Formula & Space group & Theory & Remark & ΔE$_{mix}$ vs. P1 In$_2$SnS$_5$ and P1 In$_2$SnTe$_5$ [meV atom⁻¹] \\
\hline
SnIn$_2$Te$_2$S$_3$ & P1 & r²SCAN & doubtful: the cell and its end members may not have kept one structure & 11.63 \\
SnIn$_2$Te$_3$S$_2$ & P1 & PBEsol & doubtful: the cell and its end members may not have kept one structure & 34.34 \\